DFT results

scalar-relativistic PBE0 run on two-atom system of uncharged K and Mo in free space, lowest electronic state found, relative to the separate atoms (remark: not checked against measurements) finished: interatomic potential at 0.6 Å = 830.2 eV, interatomic potential at 0.7 Å = 507.5 eV, interatomic potential at 0.8 Å = 314.2 eV, interatomic potential at 0.9 Å = 194.0 eV, interatomic potential at 1 Å = 124.3 eV, interatomic potential at 1.1 Å = 82.14 eV
PBE0-D3(BJ)//ωB97X-D3(BJ) run on gaseous VO2(OH), name: hydroxodioxovanadium (remark: not checked against measurements; the double hybrid and the other functionals disagree) finished: VIE = 11.08 eV, adiabatic ionization energy = 10.53 eV, vertical detachment energy (VDE) of the anion = 2.81 eV
ωB97M-V//ωB97X-D3(BJ) run on the gas-phase reaction MoOCl4 + cyclo[CH2SiH2CH2SiH2] → MoO(CH2SiH2CH2SiH2Cl)Cl3, second reactant: a molecular model of a carbosilane ring of two Si; surface modeled: a low-k organosilicate (remark: not checked against measurements) finished: enthalpy of reaction at 298 K = -116.0 kJ/mol, free enthalpy of reaction ΔrG at 100 °C and 1 bar = -56.6 kJ/mol, free enthalpy of reaction ΔrG at 200 °C and 1 bar = -39.4 kJ/mol, free enthalpy of reaction ΔrG at 300 °C and 1 bar = -22.2 kJ/mol, free enthalpy of reaction ΔrG at 400 °C and 1 bar = -4.9 kJ/mol
DFT-HSE06 run on monoclinic HfO2 (space group P21/c), Ru interstitial defect, charge +1, spin 1/2, about Ci symmetry, nucleus: O with 4 Hf at 2.15 to 2.28 Å, 2.67 Å from the atom with the most spin, mean of 2 alike finished: ¹⁷O principal hyperfine coupling constant (smallest in magnitude) = -35.5 MHz, ¹⁷O principal hyperfine coupling constant (middle by magnitude) = -35.7 MHz, oxygen-17 hyperfine interaction tensor eigenvalue farthest from zero = -59.3 MHz, core contribution to the ¹⁷O Fermi contact term = 5.93 MHz
B2GP-PLYP-D3(BJ)//ωB97X-D3(BJ) run on gaseous MoCl(CO)2, name: dicarbonylchloromolybdenum (remark: a ground state's spin is unsure) finished: doublet-state electronic energy with respect to the quartet state = -0.02 eV
PBE0-D3(BJ)//ωB97X-D3(BJ) run on the gas-phase dissociation AlMe(OH2) → Al(OH2) + CH3 (remark: not checked against measurements; a structure keeps a stray imaginary mode) finished: ΔE_diss(0 K) = 2.87 eV
DFT-PBEsol run on wurtzite Al0.67Sc0.33N with 2.08% In on the cation sublattice, stress-free, one quasi-random Al31Sc16InN48 cell (remark: the same calculation in r2SCAN+rVV10 missed its lab check) finished: ε∞,⊥ = 5.45, high-frequency relative permittivity ε∞ along c = 5.77
r²SCAN+rVV10 run on a 5-layer stack of MoS2 in AbA BcB CbC AcA CbC stacking, sites lettered from the bottom, anions in capitals finished: lattice constant (fixed at the monolayer value) = 3.171 Å
ωB97M-V/SMD//B3LYP-D4 with 12 explicit outer waters run on reaction [Pb(H2O)6]²⁺ + C3H4N2 ⇌ [Pb(C3H4N2)(H2O)3]²⁺ + 3 H2O in aqueous solution, ligand, in any protonation state: imidazole (remark: this method missed its lab check; the method's mean absolute error on like measurements is 1.8 log units) finished: log K for binding at 25 °C = 3.4, ΔrG⦵(25 °C) = -19.7 kJ/mol
ωB97M-V//ωB97X-D3(BJ) run on gas-phase fragmentation of the S(O)H⁻ anion to O⁻ and neutral SH (remark: not checked against measurements) finished: ΔE_diss(0 K) = 3.98 eV
CCSD(T)//ωB97X-D3(BJ) run on separation of gas-phase B(SH) into neutral B and SH fragments (remark: not checked against measurements) finished: ΔE_diss(0 K) = 4.07 eV
LAK on r²SCAN geometries run on As-site-doped GaAs (F-43m) with 6.9×10²⁰ S atoms per cm³ (3.12% of that sublattice), periodic array of neutral dopants, at the undoped r2SCAN lattice, no spin-orbit coupling (remark: not checked against measurements) finished: impurity scattering potential for electrons (rms matrix element times cell volume) at q = 0.96 Å⁻¹ and 0.42 eV from the conduction band edge = 110 eV Å³
DFT-r2SCAN run on a-InGaZnO4 cooled at a rate of 270 × 10¹² K/s, In atom (bonded to 6 O; 2.03 Å from the defect) at an O vacancy (charge +2; the missing O was bonded to 3 In and 1 Ga; nearest metals In at 2.0 Å, In at 2.2 Å, Ga at 2.8 Å, In at 2.8 Å and In at 3.5 Å) (remark: not checked against measurements; a learned potential made the glass; the structure isn't a minimum in HSE06; includes a lasting rearrangement of the glass; without the cell's charged background, about 0.2 eV higher per unit of positive charge; with the core hole its sign may differ) finished: initial-state In 1s core-level binding energy shift relative to the In average in the defect-free film = 0.10 eV, defect-induced initial-state shift in the In 1s binding energy of the same atom = -0.06 eV
rev-vdW-DF2//r²SCAN+rVV10 run on clean tungsten (110) surface, reaction MoCl5 → MoCl4* + Cl* at a full inhibitor layer of 1,2-ethanedithiol (bound by ethanedithiol → C2H4* + 2 S* + H2; 2.0 per nm²), 1.48 nm² cell (remark: not checked against measurements; from a constrained structure, not a true saddle; the inhibitors move aside, over an unknown barrier) finished: TS energy relative to separated reactants = -1.72 eV, ΔETS, inhibited minus uninhibited surface, each at its best site = 4.41 eV
transition-state theory on optB88-vdW//r²SCAN+rVV10 run on bare C54-TiSi2(001), MoO2Cl2 adsorbed on a full inhibitor layer of butanethiol (bound by BuSH → C4H9S* + H*; 5.1 per nm²), 1.57 nm² cell (remark: not checked against measurements; the slab has a lower form; with estimated vibrations) finished: Arrhenius Ea for molecular desorption at 400 °C = 0.62 eV, log10 of the molecular desorption rate constant in s⁻¹ at 250 °C = 10.4, log10 of the molecular desorption rate constant in s⁻¹ at 400 °C = 11.8, log10 of the molecular desorption rate constant in s⁻¹ at 550 °C = 12.6
DFT-HSE06 run on β-Si3N4, P incorporated on the Si sublattice complexed with P incorporated on the Si sublattice, charge +1, spin 1/2, about C1 symmetry, nucleus: Si with 4 N at 1.73 to 1.76 Å, 2.94 Å from the atom with the most spin (remark: this charge is never the stable one; the isotropic part lacks core polarization) finished: isotropic hyperfine interaction with the ²⁹Si nucleus = -21.2 MHz, silicon-29 dipolar hyperfine coupling constant (A∥ − A_iso)/2 = -0.86 MHz
LDA on r²SCAN+rVV10 geometries run on 8-cation-layer brookite TiO2(100) slab in vacuum, indexed on a 9.2 × 5.4 × 5.1 Å cell, bare (remark: not checked against measurements) finished: surface formation energy (mean of both faces) = 1.21 J/m2, magnitude of the vacuum-level step across the film = 0.02 eV
DFT-HSE06 run on O1 Zn1, Li incorporated on the Zn sublattice complexed with Cu incorporated on the Zn sublattice, in its lowest form at each charge (remark: not checked against measurements) finished: change in defect formation energy at -1.5% volumetric strain under hydrostatic deformation, charge state 0 = -51 meV, change in defect formation energy at +1.5% volumetric strain under hydrostatic deformation, charge state 0 = 40 meV, change in defect formation energy at -2% biaxial strain in the (001) plane for charge state 0 = -98 meV, change in defect formation energy at +2% biaxial strain in the (001) plane for charge state 0 = 14 meV, strain-induced shift in formation energy for the lowest-energy defect orientation, uniaxial stress along [100], -1% strain, q = 0 = -22 meV, strain-induced shift in formation energy for the lowest-energy defect orientation, uniaxial stress along [100], +1% strain, q = 0 = -8 meV
r²SCAN-D4//ωB97X-D3(BJ) run on the gas-phase ion-pair formation e⁻ + ZnMe2(NH3) → ZnMe(NH3)⁺ + CH3⁻ + e⁻ (remark: not checked against measurements) finished: Eth (thermochemical, 0 K) = 8.13 eV
ωB97M-V//ωB97X-D3(BJ) run on gas-phase dissociative electron attachment e⁻ + ZnMeEt → ZnMe⁻ + C2H5 (remark: not checked against measurements) finished: Eth (thermochemical, 0 K) = 2.08 eV
DFT-r2SCAN run on theta-TaN, Zr incorporated on the Ta sublattice (remark: a doubtful electronic state; not checked against measurements) finished: P_min, lowest principal value of the elastic dipole tensor Pij (P > 0 for expansion) = 6.1 eV, intermediate eigenvalue of the elastic dipole tensor (positive for lattice expansion) = 7.6 eV, elastic dipole tensor, max. principal value (> 0 for expansion) = 7.6 eV
DFT-r2SCAN run on amorphous phase of In-Ga-Zn-O with 1:3:6 cation stoichiometry, In atom (neighbours O at 2.07, 2.13, 2.23, 2.25, 2.26 and 2.27 Å; nearest metal Ga at 3.06 Å; 4.51 Å from the defect) at an O vacancy (charge +1; the missing O was bonded to 1 Ga and 3 Zn; nearest metals Ga at 1.8 Å, Zn at 1.9 Å, Zn at 2.1 Å, Zn at 2.6 Å and Ga at 3.1 Å) (remark: not checked against measurements; a learned potential made the glass; this method's Ga and In couplings were 30 to 70% too small in two measured radicals; the isotropic part lacks core polarization; this form is never the stable one in HSE06) finished: ¹¹⁵In Fermi contact hyperfine coupling = 114 MHz, principal value of A(¹¹⁵In) with the smallest magnitude = 110 MHz, intermediate-magnitude principal value of the ¹¹⁵In hyperfine tensor = 110 MHz, strongest principal hyperfine coupling to the indium-115 nucleus = 121 MHz
DFT-r2SCAN run on wurtzite GaN (space group P63mc), B migration by the interstitial mechanism, path: the lowest for long-range travel within one plane, charge +1 (remark: a rival form or path lies close; not checked against measurements) finished: ΔVm (> 0 if the migration barrier rises under compression) = -4.9 Å3, strain derivative of the migration barrier for biaxial strain in the (001) plane (tensile positive) = 273 meV/%, smallest signed change in migration barrier per unit tensile strain over all orientations, uniaxial stress along [100] = 52 meV/%, upper limit over orientations of the slope of hopping barrier versus tensile strain, uniaxial loading along [100] = 173 meV/%
RPBE run on 6-atom ruthenium cluster supported on bare β-Mo2N(001), lowest form found, unreacted with the surface (remark: the same calculation in r2SCAN+rVV10 missed its lab check; a larger cell may hold a lower, longer shape; rests on an intact structure that is metastable against reacting with the surface) finished: energy released per atom when isolated adatoms aggregate into the cluster (positive if exothermic) = 0.33 eV, reaction energy for cluster(N) → cluster(N−1) + isolated adatom, all adsorbed = 0.46 eV, energy to split into supported clusters of 4 and 2 atoms = 1.45 eV, energy to split into supported clusters of 3 and 3 atoms = 1.56 eV